According to r²SCAN, Au segregated at the Σ5 (310)[001] symmetric tilt grain boundary in bcc Mo (most compressed Mo substitutional site, solute coverage 1/0.78 nm⁻²) (remark: this method missed its lab check) has a solute segregation energy, referenced to a substitutional site in bulk Mo (negative values favour segregation) of -0.02 eV.
According to RPBE, interfacial Zr in the Mo(110)/N-TiN(111) coincidence interface (N-terminated TiN) (0.98 nm² of interface per solute atom, surface cell ratio 14:13, relative rotation 0.8°, residual TiN strain 0.2% / -2.7%) (remark: not checked against measurements; an idealized interface, with no sites tried inside the TiN) has a lowest segregation energy, referenced to a substitutional site in bulk Mo (negative values favour segregation) of -1.38 eV.